r2SCAN gives the (010) surface of Sc2ReB3 (Cmcm) a surface energy of 1.52 J/m².